DFT results

Q: What does DFT (r2SCAN) give for Zn2Ga2O5 (Cm)?
A: The bulk modulus K is 77 GPa.

Task: estimate the DFT (r2SCAN) result for AgBiO₂ (P2₁/m, no. 11).
Answer: bulk modulus K 45 GPa

Task: estimate the DFT (r2SCAN) result for orthorhombic Ni₂Si.
Answer: bulk modulus K 215 GPa
As measured, it has a bulk modulus of 147 GPa (orthorhombic Pbnm, x-ray diffraction).

Q: What does DFT (PBEsol) give for CsSr₂LaNi₈P₈ (P4/nmm, no. 129)?
A: The bulk modulus K is 71 GPa.

Task: estimate the DFT (r2SCAN) result for Sr₂₁La₆O₂₆ (Fm3̄m, no. 225).
Answer: bulk modulus K 96 GPa

Task: estimate the r²SCAN+U+rVV10 result for NaTi₂BrCl₈ (P2₁, no. 4).
Answer: bulk modulus K 16 GPa

Q: What does DFT (r2SCAN) give for HfW₃ (Immm, no. 71)?
A: The bulk modulus K is 242 GPa.

Q: What does r²SCAN+rVV10 give for Rb2BaGeTe4 (P212121)?
A: The bulk modulus K is 19 GPa.

Q: What does DFT (PBEsol) give for Al₃Si (Pm3̄m, no. 221)?
A: The bulk modulus K is 83 GPa.

Task: estimate the DFT (r2SCAN) result for AlTaO4 (Pbcn).
Answer: bulk modulus K 262 GPa

Q: What does r²SCAN+U give for LiAlCr₄O₈ (F4̄3m, no. 216)?
A: The bulk modulus K is 178 GPa.

Q: What does r²SCAN+U give for Cu₃AuO₂ (R3̄m, no. 166)?
A: The bulk modulus K is 116 GPa.